DFT results

According to rev-vdW-DF2, the elementary step CH2N* → HCN* + H* on the Al-terminated (001) surface of θ-phase CuAl2 at a preadsorbed N coverage of 8.2 nm⁻² (A = 1.46 nm²) (remark: this method missed its lab check on clean surfaces' barriers; the surface itself rearranges; the layer rearranges into a higher form than its reference, and a lower one may exist; the layer rearranges into a lower form than its reference; the layer has a lower arrangement that the search missed; the search may have missed a lower arrangement of the layer; may include a further rebuilding of the surface) has an activation barrier for the back reaction starting from separately adsorbed products of 0.43 eV.